- ordered Ta0.5Nb0.5Te2 (space group P-6m2, No. 187), +2% equibiaxial strain in (0001): LDA calculated band gap 0.00 eV
- LiScCo4Se8 (space group F-43m): r2SCAN mean electron effective mass 0.74 electron masses
- GaAlBN3 (space group P3m1, No. 156): PET-OMAD-S (machine-learned potential) elastic constant C44 104.3 GPa
- ordered Sn0.5Ge0.5S0.5Te0.5 (space group Cm, No. 8), ε_[010] = -2%, uniaxial: PBE longest distance from S to its first shell of neighbours 2.731 Å, mean transverse strain 0.663 %